First-principles data

formula	space group	method	formation energy [eV/atom]
Ca2OBrI	C2/m, monoclinic	DFT (PBEsol)	-2.42
LaAlGe	I41md	r2SCAN meta-GGA	-0.81